Simulation summary

Q: What does r²SCAN+rVV10 give for NaCu2S2 in R-3m?
A: The lowest principal plasma energy is 0.30 eV, the solar absorptance α_s (flat surface) is 55 %, the plasmonic figure of merit −ε′/ε″ at 633 nm is 0.00 and the reflectance R at λ = 633 nm is 54 %.

Q: What does AMSET in r²SCAN with spin-orbit coupling give for Ba4Hf3PoO12 in I4/m (temperature: 300, carriers: holes, doping: 19)?
A: The hole mobility at 300 K (AMSET) is 40 cm²/(V s), the Seebeck coefficient calculated with AMSET at 300 K and a hole concentration of 10¹⁹ cm⁻³ is 312 uV/K and the maximum p-type power factor at 300 K from AMSET is 20.7 μW/(cm K²).

Q: What does r²SCAN, from the Fermi surface give for Y3Sc2Ge3 in P63/mcm?
A: The average unscreened plasma frequency is 1.80 eV.

Q: What does HSE06 hybrid DFT give for rhombohedral B1 H4 K1 in R3m?
A: The calculated direct band gap is 7.39 eV.

Task: estimate the r²SCAN+rVV10 result for Rb2P2S6 in Immm.
Answer: formation enthalpy -0.8 eV per atom

Task: estimate the Boltzmann equation in PET-MAD, on a structure that the potential relaxed and DFT didn't result for rhombohedral N2 O1 Y2 Zn1 in R-3m (temperature: 300).
Answer: off-diagonal share of the lattice thermal conductivity at 300 K in an MLIP-based BTE calculation 3 %, proportion of heat-carrying phonon scattering due to 4-phonon interactions at 300 K (Peierls-Boltzmann equation, machine-learning force field) 7 % and mean free path above which phonons carry half of the heat at 300 K (Boltzmann transport, machine-learned potential) 13.7 nm

Task: estimate the DFT (PBEsol) result for hexagonal Al3 Th1 in P63/mmc.
Answer: temperature coefficient of the phonon-limited resistivity at 300 K 0.38 % per K

Task: estimate the r2SCAN meta-GGA result for monoclinic Cl4 Nb1 in C2/m.
Answer: electronic dielectric constant 4.31

Q: What does r²SCAN+rVV10 give for trigonal BaSi2 in P-3m1?
A: The solar absorptance α_s (flat surface) is 58 %, the plasmonic figure of merit −ε′/ε″ at 1064 nm is 0.00, the reflectance R at λ = 1064 nm is 37 %, the visible light transmission (VLT) at 10 nm film thickness is 34 % and the reflectance difference between polarizations at 1064 nm is 10 points.

Q: What does a learned potential, quasi-harmonic to first order, on a structure that the potential relaxed and DFT didn't give for cubic Ir2 Mg1 Zn1 in Fm-3m?
A: The average linear thermal expansion coefficient at 300 K (machine-learning potential) is 10.9 ppm/°C, the mean linear thermal expansion coefficient from 300 to 1000 K predicted by a machine-learning potential is 11.4 ppm/°C, the average Grüneisen parameter at 300 K from a machine-learning potential is 2.20, the thermal pressure coefficient αK_T at 300 K (MLIP) is 5.98 MPa/K, the lattice thermal expansion coefficient (1/a)(da/dT) at 300 K with an ML potential is 10.9 ppm/°C and the linear thermal expansion coefficient along the b axis at 300 K from a machine-learned potential is 10.9 ppm/°C.

Q: What does r2SCAN meta-GGA give for Ti2SnO5 in Pmmn?
A: The electron effective mass for density of states calculations is 3.18 m₀, the smallest principal value of the conduction-band effective mass tensor is 0.90 m₀, the vertical energy gap from the conduction band edge to the next band up is 0.70 eV, the DOS effective mass m_d* for holes is 2.32 m₀, the smallest principal effective mass of holes is 0.99 m₀ and the m_h* along the heaviest direction is 2.83 m₀.

Q: What does r2SCAN meta-GGA give for NiPdH2 in Fdd2?
A: The calculated band gap E_g is 0.0 eV.

Task: estimate the r²SCAN+rVV10 result for orthorhombic HgO.
Answer: min. optical phonon freq. 37 cm^-1, highest phonon frequency at Γ with the non-analytical term correction 664 cm^-1 and total width of the hyperbolic bands 273 cm^-1

Q: What does r²SCAN+rVV10 give for tetragonal I6 Rb2 Sb1 Tl1 in I4/m?
A: The calculated band gap E_g is 1.1 eV.

In the lab, Rb1 Sb1 (P212121) shows a band gap of 0.88 eV.
Task: estimate the HSE06 hybrid DFT result for orthorhombic Rb1 Sb1 in P212121.
Answer: calculated band gap E_g 1.1 eV

Q: What does r²SCAN+rVV10 give for delafossite AgRhO2?
A: The wavenumber of the lowest optical phonon at the Γ point is 86 cm^-1 and the highest phonon frequency at Γ with the non-analytical term correction is 651 cm^-1.

Q: What does r²SCAN+rVV10 give for Ba4AsNTe in I4mm?
A: The formation enthalpy is -1.4 eV per atom.

Task: estimate the r²SCAN+rVV10 result for monoclinic Ca1 Na2 S4 Si1 in Pc.
Answer: D_calc 2.30 g/cc and cohesive energy E_c 4.16 eV per atom

Experiment gives Ti2SnC (P63/mmc) a density of 6.4 g/cm³ (theoretical density from lattice parameters).
Q: What does DFT (PBEsol) give for Ti2SnC MAX phase?
A: The D_calc is 6.47 g/cc and the Fermi-level density of states is 0.45 per eV per atom.

Task: estimate the HSE06 hybrid DFT result for trigonal Ag1 I2 Na1 in P3m1.
Answer: calculated direct band gap 3.08 eV

Q: What does r2SCAN meta-GGA give for hexagonal B4 Mo1 Os1 in P-6m2?
A: The calculated band gap E_g is 0.0 eV.

Task: estimate the r²SCAN, for the best-conducting or the mean polarisation result for rhombohedral C1 N3 Zr4 in R-3m (remark: above a zero of ε1 at 2.61 eV that is too damped to count).
Answer: lowest plasmon energy for the electric field along the most conductive direction or averaged over directions 15.23 eV

Task: estimate the PET-OMAD, quasi-harmonic to first order (on a structure that the potential relaxed and DFT didn't) result for ScZrGeAs in Cmcm.
Answer: average linear thermal expansion coefficient at 300 K (machine-learning potential) 10.6 ppm/°C, mean linear thermal expansion coefficient from 300 to 1000 K predicted by a machine-learning potential 11.2 ppm/°C, average Grüneisen parameter at 300 K from a machine-learning potential 1.57, lattice thermal expansion coefficient (1/a)(da/dT) at 300 K with an ML potential 5.8 ppm/°C, linear thermal expansion coefficient along the b axis at 300 K from a machine-learned potential 11.0 ppm/°C and linear thermal expansion coefficient α_c at 300 K calculated with a machine learning interatomic potential 15.0 ppm/°C

Task: estimate the r²SCAN+rVV10 result for monoclinic C1 I1 Lu1 in C2/m.
Answer: isolated-layer ionization energy IE (work function if metallic) 4.31 eV, vacuum level offset ΔE_vac between the two sides of an isolated layer 0.00 eV, calculated band gap increase from bulk to freestanding monolayer 0.00 eV, net magnetic moment per unit area of a freestanding monolayer 0 μB per nm² and exfoliation energy normalised by in-plane area 16.1 meV Å⁻²

Task: estimate the r²SCAN+rVV10 result for orthorhombic Al1 B1 O4 Sn1 in Pnma.
Answer: D_calc 4.66 g/cc, signed distance to the hull of all other phases (positive above) -22 meV/atom and cohesive energy E_c 6.15 eV per atom

Task: estimate the r2SCAN meta-GGA result for trigonal Al1 C1 Lu1 O1 in P-3m1.
Answer: net magnetization 0.0 μB per atom

Q: What does r2SCAN meta-GGA give for YPd7As2 in I4/mmm?
A: The spectral width of the hyperbolic region is 0.00 eV, the CIELAB chroma is 5, the CIE L* is 79, the CIE a* is 0.00, the CIELAB b* is 5 and the lowest principal plasma energy is 3.47 eV.

Task: estimate the an independent-particle absorption spectrum (r²SCAN, shifted to HSE06's gap) result for majindeite (Mg2Mo3O8).
Answer: 589 nm birefringence 0.683, refractive index at 589 nm 2.66 and calculated optical absorption edge minus bandgap 0.00 eV

Q: What does r2SCAN meta-GGA give for orthorhombic N2 Ti1 Zn1 in Pmc21?
A: The D_calc is 4.91 g/cc and the cohesive energy E_c is 4.99 eV per atom.

Q: What does r2SCAN meta-GGA give for tetragonal Al1 F4 In1 in I4/mcm?
A: The calculated band gap E_g is 3.3 eV.

Task: estimate the r2SCAN meta-GGA result for orthorhombic Bi1 C1 Hf3 in Cmcm.
Answer: D_calc 13.36 g/cc, signed distance to the hull of all other phases (positive above) 0 meV/atom, cohesive energy E_c 6.38 eV per atom and Fermi-level density of states 0.41 per eV per atom

Task: estimate the HSE06 hybrid DFT result for cubic Br6 Ce1 Rb2 in Fm-3m.
Answer: calculated band gap E_g 2.6 eV